Calculated properties

According to PBEsol ΔSCF on r2SCAN+rVV10 geometries, a surface Co atom (bonded to H and 9 Co, and to As of the adsorbate; 0.1 Å above the adsorbate-free surface's top heavy atom) beside reacted AsH3 (split into As (on Co) and 3 × H (on Co)) on Co(0001) (clean surface) (at a coverage of 1.19/nm²) (remark: its lab check passed, but had no case like this; other products may be lower; about the mean of a spin-split line) has a Co 2p3/2 chemical shift referenced to the substrate's own Co 2p3/2 line of -0.15 eV.

At the r2SCAN-D4//ωB97X-D3(BJ) level, the gas-phase ion-pair formation e⁻ + Rh(C5Me5) → Rh⁻ + C5Me5⁺ + e⁻ (remark: not checked against measurements; an atom's spin-orbit lowering may be too small) shows a 0 K thermochemical threshold energy of 8.50 eV.

According to r2SCAN-D4//ωB97X-D3(BJ), the gas-phase ligand exchange Ru(acac)2(CO)2 + Si2H6 → RuH(acac)(CO)2 + CH3C(O)CHC(CH3)OSiH2SiH3 (acac: acetylacetonate) (remark: not checked against measurements) has a ΔHr(T = 298 K) of 40.3 kJ/mol.

At the CCSD(T)//PBE0-D3(BJ) level, the gas-phase reaction CH3CH(CH3)CHC(CH3)CH3 → CH3CHCHC(CH3)CH3 + CH3 shows a ΔHr(T = 298 K) of 304.7 kJ/mol.